Simulation summary

Compound; Case; Functional; Remark; Ground-state Bader charge of C [e]; Range of initial-state C 1s core-level shifts among like atoms (max − min) [eV]
bare Ir(111); "C atom (in C4H13NSi2; bonded to 3 H and Si; one of 4 alike) of reacted SiMe3(NHSiMe3) (split into C4H13NSi2 (on Ir) and 2 × CH3 (on Ir)), coverage 0.98 per nm²"; r2SCAN on r2SCAN+rVV10 geometries; other products may be lower; -0.62; 0.15